Calculated properties

The (11-20) surface of CuNiSr2 (R3m, No. 160) (6.2 Å film) was studied in DFT-HSE06, where its calculated band-gap energy equals 0.00 eV.
ZnSeF (C2, No. 5) was studied in DFT-HSE06, where its calculated band-gap energy equals 2.84 eV.